{"formula": "amorphous oxide of In and Ga in the atomic ratio 1:2", "case": "Ga atom (bonded to 4 O; to 5 O without the defect; 2.89 Å from the defect) at an O vacancy holding one H (charge +1; as H on metal; the missing O was bonded to 3 Ga; nearest metals Ga at 1.6 Å, Ga at 2.8 Å, Ga at 2.9 Å, In at 3.1 Å and Ga at 3.5 Å)", "xc": "DFT (r2SCAN)", "remark": "such values missed their lab check; a learned potential made the glass; the sign means little, as η is near 1", "quadrupole coupling C_Q of ⁷¹Ga [MHz]": -26.0, "field-gradient asymmetry η": 0.91}
{"formula": "amorphous InGaZnO4", "case": "Ga atom (bonded to 4 O; 3.45 Å from the defect) at an O vacancy holding one H (charge -1; as H on metal; the missing O was bonded to 2 Ga and 1 Zn; nearest metals Ga at 1.5 Å, Ga at 1.5 Å, Zn at 2.0 Å, Zn at 3.8 Å and In at 3.8 Å)", "xc": "LAK on r2SCAN geometries", "remark": "such values missed their lab check; a learned potential made the glass; metals trap two of the electrons, and in HSE06 such forms are almost never as stable as charge +1", "quadrupole coupling C_Q of ⁷¹Ga [MHz]": 10.4}